First-principles data

BeSn(PO4)2 (C2) by DFT-r2SCAN -> electronic permittivity by r2SCAN 2.95
AlGePN4 (I212121), temperature: 300 by Boltzmann equation in PET-MAD, on a structure that the potential relaxed and DFT didn't -> share of the lattice thermal conductivity that is tunnelling between modes at 300 K by the Boltzmann equation in a learned potential 0.33 %, share of the heat-carrying phonons' scattering that is by four-phonon collisions at 300 K by the Boltzmann equation in a learned potential 1.3 %, free path beyond which half of the heat is carried at 300 K by the Boltzmann equation in a learned potential 248.3 nm, lattice thermal conductivity along a at 300 K by the Boltzmann equation in a learned potential 60.75 W/(m K), lattice thermal conductivity along b at 300 K by the Boltzmann equation in a learned potential 64.79 W/(m K), lattice thermal conductivity along c at 300 K by the Boltzmann equation in a learned potential 67.33 W/(m K)
Pb2Ag3Ge3As6 (I-43m, no. 217) by DFT-HSE06 -> calculated band gap 0.81 eV
Sm2GeO5 (Pnma) by DFT-r2SCAN -> formation energy -3.11 eV per atom
AlSi2ON3(001) (P2_1/m, no. 11) by DFT-r2SCAN -> ionization energy 6.18 eV
Sc12C5S7 (C2/m, no. 12) by DFT-r2SCAN -> magnetic moment 0.00 μB per atom
Sn4TeSe3 (Pm, no. 6) by r2SCAN+rVV10 -> volume 28.6 Å³ per atom
Hf3CaS6 (R-3, no. 148) by r2SCAN+rVV10 -> plasma frequency along b 4.17 eV, plasma frequency along c 0.45 eV, highest plasma frequency of any direction 4.17 eV
Y4AsS3 (I4/mmm, no. 139) by DFT-r2SCAN -> shear modulus 54 GPa, Young's modulus 135 GPa
Nd2O3 (P-3m1, no. 164) by DFT-r2SCAN -> formation energy -3.63 eV per atom; vs experiment: formation enthalpy = -432.4 kcal/mol (hexagonal, 298.15 K)
GaFe3Te2 (P6_3/mmc, no. 194), double counting: fixed, bands: r2scan, kelvin: 600, wavelength: 5000 by r2SCAN+DMFT at 600 K with no U on the anions and a fixed double counting, paramagnetic, from the conductivity under 0.5 eV -> plasma energy of the conductivity under 0.5 eV by DMFT 2.83 eV
ZnCu2I4 (I-42m, no. 121) by DFT-r2SCAN -> electronic permittivity by r2SCAN 5.14
SnAuTe (P2_13, no. 198) by r2SCAN+rVV10 -> bulk modulus 74 GPa
Sc2NbC2N (P-3m1) by DFT-r2SCAN -> magnetic moment 0.00 μB per atom
Cd5Se4S (P3m1) by phonons at Γ and the response to a field (r2SCAN+rVV10) -> static permittivity, as AMSET was given it 9.5, polar phonon's effective energy 28 meV
Sr3CoC3N3 (P6_3/m, no. 176) by DFT-r2SCAN -> magnetic moment 0.00 μB per atom
Ba5O4 (I4/m, no. 87) by r2SCAN+rVV10 -> magnetic moment 0.00 μB per atom
Cd2GeTe2Se (R3m) by DD-RSH-CAM with spin-orbit coupling -> calculated band gap 1.30 eV
Al3Mn4Si5 (P4mm, no. 99), double counting: fixed, bands: r2scan, kelvin: 600 by r2SCAN+DMFT at 600 K with a fixed double counting (remark: with mostly assumed scattering) -> paramagnet's electronic thermal conductivity at 600 K by DMFT 2.2 W/(m K)
AlCoO3 (R-3, no. 148) by DFT-r2SCAN -> magnetic moment 0.00 μB per atom
Bi2Pb2Mg (P-3m1, no. 164) by DFT-r2SCAN -> volume 33.1 Å³ per atom
Be15Cr2O18 (P-31m) by r2SCAN+U (remark: the magnetic order is undecided) -> magnetic moment 0.00 μB per atom
Mo2RuSe4 (P-1, no. 2) by r2SCAN+rVV10 -> magnetic moment 0.00 μB per atom
Zn4CuY (P-6m2, no. 187) by DFT-PBEsol -> density 7.28 g/cm³, energy above competing phases -1 meV/atom, states at Fermi level 0.35 per eV per atom